Calculations on SrCaOsH6 (space group F-43m) with HSE06 yield a calculated band gap Eg of 3.90 eV.